| formula | system | method | remark | As 3d5/2 binding energy (referenced to the vacuum level of the adsorbate-free surface, calibrated to one measured line) [eV] |
|---|---|---|---|---|
| bare GaAs(110) surface | surface As atom (bonded to 3 Ga, and to Al of the adsorbate; 0.1 Å below the adsorbate-free surface's top heavy atom; one of 2 alike) beside the adsorbed product of the step AlMe3 → AlMe2* + Me*, coverage 0.74 per nm² | HSE06 ΔSCF on r²SCAN+rVV10 geometries | its lab check passed, but had no case like this; its calibration, in a metal, may not carry over; the product may have lower forms | 45.66 |